DFT results

HSE06 hybrid DFT run on GaInO4Zn in #10, zinc-on-indium antisite defect, cation-ordered structure, In site coordinated by 6 O, average distance 2.19 Å, total magnetic moment 1 μB for q = 0 and 0 μB for q = -1, metastable configuration for q = -1 (remark: such energies were too low in their lab check) finished: vertical transition energy for radiative electron capture, initial charge state 0 = 1.82 eV, vertical optical transition energy for hole ionization at q = 0 = 1.20 eV
HSE06 + Boltzmann transport with a constant mean free path run on rock-salt AsY in #225, r²SCAN geometry (remark: not checked against measurements) finished: three-axis-averaged transverse orbital Δρ/ρ(0) at Bℓ = 100 T nm (ℓ the mean free path) = 3.0 %, three-axis-averaged transverse orbital Δρ/ρ(0) at Bℓ = 1000 T nm (ℓ the mean free path) = 150 %, orbital Δρ/ρ (B ∥ I, three-axis average, Bℓ = 100 T nm) = 0.23 %, orbital Δρ/ρ (B ∥ I, three-axis average, Bℓ = 1000 T nm) = 1.9 %
r2SCAN on r2SCAN+rVV10 geometries run on α-cristobalite SiO2(101) surface with 4.9 single silanol groups per nm², O atom (in C9H17HfN2O3; bonded to O and C; accepting an H bond from O) of the adsorbed product of the step O-Hf(C5H5)(NMe2)2* + O3 → O-Hf(NMe2)2(C5H5O3)* (earlier: HfCp(NMe2)3 binds at O-H and loses NMe2 as HNMe2), areal coverage of 0.61 per square nanometer (remark: the product may have lower forms; less sure, as electrons probably drifted into a level that the hole pulls down) finished: final-state Bader charge of O, including the core-hole charge = -0.33 e, Bader electrons gained by the adsorbate upon core-hole creation (overestimates the charge transfer) = 0.09
harmonic transition-state theory on RPBE//rev-vdW-DF2 run on CH3C(CH2)N* → CH3C(CH)N* + H* on Mo(110) finished: decadic logarithm of the forward rate coefficient in s⁻¹ at 200 °C = 9.3, decadic logarithm of the forward rate coefficient in s⁻¹ at 300 °C = 10.0, decadic logarithm of the forward rate coefficient in s⁻¹ at 400 °C = 10.5, lg(k_rev/s⁻¹) at 300 °C, site-normalised, unit coverages = 5.4
rev-vdW-DF2 run on 5-layer stack of WS2 in AbA BcB CaC BcB CaC stacking, stacking written from the bottom layer up, anion sites capitalized (remark: not checked against measurements) finished: V_2 − V_1 (mean electrostatic potential at each layer's atoms, layers numbered from the bottom) = -52.3 mV, V_3 − V_2 (mean electrostatic potential at each layer's atoms, layers numbered from the bottom) = -60.2 mV, V_4 − V_3 (mean electrostatic potential at each layer's atoms, layers numbered from the bottom) = 59.8 mV, V_5 − V_4 (mean electrostatic potential at each layer's atoms, layers numbered from the bottom) = -68.5 mV
r2SCAN-D4//PBE0-D3(BJ) run on the gas-phase reaction Sr(iPr-amd)2 + H2O → Sr(OH)(iPr-amd) + HiPr-amd, iPr-amd: N,N'-diisopropylacetamidinato (remark: not checked against measurements) finished: reaction enthalpy at 298 K = 32.4 kJ/mol
CCSD(T)//ωB97X-D3(BJ) run on dissociation of WH2Cl3 into WHCl3 and H in the gas phase (remark: not checked against measurements; a structure keeps a stray imaginary mode) finished: dissociation energy at 0 K = 2.20 eV
HSE06 on r2SCAN geometries run on a-InGaZnO (In:Ga:Zn = 2:3:1), O atom (bonded to 1 In and 2 Ga at 1.85 to 2.12 Å), sample 1, generated by quenching, no defect introduced (remark: such values missed their lab check; a learned potential made the glass) finished: oxygen-17 quadrupolar coupling C_Q = 4.84 MHz
rev-vdW-DF2 run on inward hopping of N at the Si termination of IrSi(011), axes b < a < c, 1.3 N atoms/nm², from its most stable site up to 2.15 Å deep to that 2.15 to 4.3 Å deep (remark: not checked against measurements; a whole plane shifted sideways, so it may depend on the slab's size) finished: ZPE-uncorrected overall barrier = 1.10 eV, zero-point energy correction to the barrier = -0.03 eV, pre-exponential factor at 300 °C = 9e+12 s⁻¹
r2SCAN-D4//PBE0-D3(BJ) run on gas-phase reaction GeH3(SH) → GeH2 + H2S (remark: not checked against measurements) finished: reaction enthalpy at 298 K = 202.8 kJ/mol
r2SCAN meta-GGA run on a-InGaZnO (In:Ga:Zn = 5:1:3), O atom (bonded to 1 Ga and 2 Zn; 3.67 Å from the defect) at interstitial H (charge +1; as a hydroxyl; nearest metals Zn at 2.2 Å, Ga at 2.4 Å, In at 2.5 Å, In at 2.8 Å and In at 2.9 Å) (remark: not checked against measurements; a learned potential made the glass; without the cell's charged background, about 0.2 eV higher per unit of positive charge; with the core hole its sign may differ) finished: initial-state O 1s core-level shift (CLS) from the mean O binding energy in the defect-free film = 0.13 eV, O 1s BE shift (initial state only, same atom, defective minus pristine) = 0.13 eV
DFT (PBEsol) run on pseudomorphic Ta monolayer on W(110) (remark: the added element's arrangement is assumed) finished: work function Φ = 4.8 eV
optB88-vdW//rev-vdW-DF2 run on N(CH3)3 adlayer on the Al/Ni-terminated NiAl(110) surface, supercell area of 0.94 nm² (remark: not checked against measurements) finished: mean adsorption energy per adsorbate at 1.1 per nm² (negative values mean binding) = -1.09 eV, mean adsorption energy per adsorbate at 2.1 per nm² (negative values mean binding) = -0.99 eV
transition-state theory on HSE06-D3(BJ)//r2SCAN+rVV10 run on a-Si3N4 with 4.3 NH2/nm² and 4.3 NH/nm², reaction [C2H3O2]* + HfCp(NMe2)3 → NMe2* + [C2H3O2]Hf(C5H5)(NMe2)2 (HfCp(NMe2)3 = (cyclopentadienyl)tris(dimethylamido)hafnium) at a full inhibitor layer of acetic acid (bound by AcOH + NH2* → C2H3O2* + NH3; 4.3 per nm²), cell footprint 1.16 nm², gas pressure set to 10 Pa (remark: not checked against measurements; a higher saddle may lie on the way; its edge-sharing tetrahedra may be unusually reactive; one patch of a glass that a learned potential made; the slab has a lower form; with estimated vibrations) finished: log10 of the site-normalised net rate (s⁻¹) at 150 °C, parallel reactions not considered = -35.6, log10 of the site-normalised net rate (s⁻¹) at 250 °C, parallel reactions not considered = -29.6, log10 of the site-normalised net rate (s⁻¹) at 350 °C, parallel reactions not considered = -25.5
PBE0-D3(BJ)//ωB97X-D3(BJ) run on the gas-phase dissociative electron attachment e⁻ + SiEtF → SiEt + F⁻ (remark: not checked against measurements) finished: 0 K thermochemical threshold energy = 2.87 eV
r2SCAN+rVV10 run on substrate-free ZrO2 film 5 cation layers thick, cut parallel to the (-111) plane of the monoclinic P21/c crystal, NH3 coverage of 1 per 44 Å² on each side (remark: not checked against measurements; sensitive to the arrangement of H) finished: abs. face-to-face vacuum-level offset = 0.00 eV, ionization energy shift with respect to the bare film (referenced to the bulk band edge, average of both faces) = -1.48 eV
HSE06 on r2SCAN geometries run on a-InGaZnO (In:Ga:Zn = 3:1:2), Zn atom (bonded to 4 O at 1.94 to 2.03 Å), sample 1, generated by quenching, no defect introduced (remark: such values missed their lab check; a learned potential made the glass) finished: QCC C_Q for Zn-67 = 12.1 MHz
LDA on r2SCAN+rVV10 geometries run on freestanding (001)-oriented HfO2 thin film 6 cation layers thick, cut from the ferroelectric orthorhombic Pca2_1 phase, polar axis c, with 2 × (O added as a peroxide) on each face per 26 Å² cell, faces named by its polarization as cut (remark: not checked against measurements; the film left that phase as it relaxed, and what it became depends on the search; rough, as the bare film leaves this phase) finished: reaction energy per O added to the bare film as a peroxide from O2 (negative if favourable) = -0.078 eV
ωB97M-V//PBE0-D3(BJ) run on the gas-phase reaction W(OiPr)6 → W(OiPr)5 + OiPr (remark: not checked against measurements) finished: bond dissociation enthalpy, ΔH_298 = 315.2 kJ/mol, Gibbs free energy change of the reaction at 298 K and 1 bar = 245 kJ/mol, Gibbs free energy change of the reaction at 500 K and 1 bar = 196 kJ/mol, Gibbs free energy change of the reaction at 700 K and 1 bar = 148 kJ/mol
ωB97M-V//ωB97X-D3(BJ) run on gas-phase dissociation IrCp(C2Me2)(CO)⁺ → Ir(C2Me2)(CO)⁺ + Cp, C2Me2: 2-butyne (remark: not checked against measurements) finished: energy change on dissociation at 0 K = 4.06 eV
r2SCAN + Boltzmann transport with a constant mean free path run on LaMg2Pd in #63, structure optimized with r2SCAN, axes chosen so that b > c > a (remark: not checked against measurements) finished: three-axis-averaged transverse orbital Δρ/ρ(0) at Bℓ = 100 T nm (ℓ the mean free path) = 4.1 %, three-axis-averaged transverse orbital Δρ/ρ(0) at Bℓ = 1000 T nm (ℓ the mean free path) = 94 %, orbital Δρ/ρ (B ∥ I, three-axis average, Bℓ = 100 T nm) = 2.3 %, orbital Δρ/ρ (B ∥ I, three-axis average, Bℓ = 1000 T nm) = 31 %
r2SCAN meta-GGA run on GaN, oxygen at an interstitial site, net magnetization 1 μB (q = -1), 0 μB (q = -2), metastable geometry for q = -2 (remark: one charge is never the lowest (negative U); such energies were too low in their lab check) finished: vertical photoionisation energy for electron release from charge state -2 = 1.35 eV, vertical transition energy for radiative hole capture, initial charge state -2 = 1.02 eV
PBE0-D3(BJ) run on gas-phase reaction Hf(NHiPr)(NMe2)3 → Hf(NH2)(NMe2)3 + propene (remark: not checked against measurements) finished: reaction enthalpy at 298 K = 79.3 kJ/mol, reaction entropy at 298 K and 1 bar = 199 J/(mol K)
harmonic transition-state theory on optB88-vdW//rev-vdW-DF2 run on elementary step Si3H8* → SiH3SiH2* + SiH3* on Si-terminated RhSi(011) in the MnP structure (b < a < c setting) (remark: the same calculation in rev-vdW-DF2 missed its lab check on barriers; it probably has a faster way to split; only an estimate, as no saddle converged) finished: decadic logarithm of the forward rate coefficient in s⁻¹ at 200 °C = 6.2, decadic logarithm of the forward rate coefficient in s⁻¹ at 300 °C = 7.6, decadic logarithm of the forward rate coefficient in s⁻¹ at 400 °C = 8.5, log10 of the probability of reaction per surface impingement from the gas at 300 °C = -3.7
PBE0-D3(BJ)/SMD//B3LYP-D4 with no outer waters and a literature proton hydration energy run on solution-phase equilibrium [Cu(C5H7O2)(H2O)4]⁺ ⇄ [Cu(C5H7O2)(OH)(H2O)2] + H⁺ + H2O (solvent: water), ligand, in any protonation state: acetylacetonate (remark: the same calculation in ωB97M-V/SMD missed its lab check; the method's mean absolute error on like measurements is 4.1 log units) finished: dissociation constant (pKa, 25 °C) = 9.5
transition-state theory on r2SCAN+rVV10 run on a-Si:H with C_H = 10 at.% (simulation cell: H12Si108), one CH4 molecule, at the migration bottleneck of one glass model, centred 1 Å from the nearest atom before gas insertion, tightest contact 2.10 Å from guest H to host Si (remark: not checked against measurements; a learned potential made the glass; bonds of the glass change; what the saddle joins is unconfirmed; the barrier is only a lower bound for its path; one of the path's saddles is unconfirmed, so the barrier may be too low; a lower path may be missing; uncertain by an order of magnitude or more; a real film may be far more permeable) finished: log10 of that cell's dilute-gas permeability in mol/(m s Pa) at 25 °C = -96.4, log10 of that cell's dilute-gas permeability in mol/(m s Pa) at 200 °C = -66.5, log10 of that cell's dilute-gas permeability in mol/(m s Pa) at 400 °C = -51.2
ωB97M-V//ωB97X-D3(BJ) run on reaction NbF3(g) + e⁻ → NbF2⁺(g) + F(g) + 2e⁻ (remark: not checked against measurements; a ground state's spin is unsure) finished: 0 K thermochemical threshold energy = 13.65 eV
r2SCAN+rVV10 run on stepped (0001) surface of 4H-SiC (bilayer step height), all other surface sites capped by H, reaction C2H2(g) → C2H2* (addition to dangling bonds; one C atom bonds to the bare site) at a bare C atom at a step's edge, H* on an C next to the site, 2.62 nm² cell (remark: not checked against measurements) finished: E_ads of the unreacted molecule (negative = bound) = -0.20 eV, E_rxn (product vs. separated reactants) = -0.96 eV
HSE06 on r2SCAN geometries run on SZn in #216, 60° perfect dislocation, Burgers vector 1/2⟨110⟩, line along ⟨110⟩, glide plane (111), core structure: glide set, with a 5/7 ring and a single period, dipole array with cores 19 Å apart (remark: this method missed its lab check) finished: highest occupied level relative to the bulk VBM, over both cores (bulk band gap 3.38 eV) = 1.56 eV, LUMO energy above the bulk valence-band edge, both cores considered, with a bulk bandgap of 3.38 eV = 2.73 eV
DFT (PBEsol) run on Hf0.5Zr0.5O2:Ti (6.25 cat%) in the monoclinic P21/c phase, on a (001) polar-phase template at +2% epitaxial strain, in its own energetically favored orientation, one Hf15Zr15Ti2O64 quasirandom configuration (remark: not checked against measurements) finished: smallest pseudocubic lattice constant = 5.112 Å, intermediate-length cell edge in the pseudocubic setting = 5.114 Å, largest pseudocubic lattice parameter = 5.338 Å
RPBE on rescaled rev-vdW-DF2 geometries run on atomic F on the Al/Co-terminated CoAl(110) surface, 1.5 F atoms/nm², most stable site (remark: the same calculation in rev-vdW-DF2 missed its lab check on pure metals) finished: adsorption energy (F taken from gaseous HF minus ½ H2, negative if exothermic) = -0.64 eV
transition-state theory on rev-vdW-DF2//r2SCAN+rVV10 (no better than guessing on published processes) run on bare Co(0001) versus amorphous HfO2 with 6.7 OH per nm², initial uptake of MoO2Cl2 after the inhibitor acetylacetone (enol) (100 Pa; a full layer wherever it stays), precursor at 10 Pa (remark: this method missed its lab check on sticking probabilities; first steps on ideal surfaces, not a film's selectivity; one patch of a glass that a learned potential made; the limits are for a further step that takes 1 s or no time; this approach missed its lab check on selectivity; uptake on Co(0001) is rough; uptake on HfO2 is rough) finished: lower bound on the uptake rate on Co(0001) relative to that on HfO2 at 250 °C, as log10 = -3.9, upper limit of log10 of the uptake rate on Co(0001) over that on HfO2 at 250 °C = 3.6